Ra₃AsI₃ [Cc, no. 9] by r2SCAN+rVV10 => volume 42.3 Å³/atom